Calculated properties

Formula	Space group	Theory	Bulk modulus [GPa]
Sr3Co2TaO9	C2	r2SCAN+U	144
Al8CaPd4	I4/mmm	r2SCAN meta-GGA	124
AgTe2Y	P-421m	r2SCAN+rVV10	47
Hg2Se4Sn	I-4	r2SCAN+rVV10	35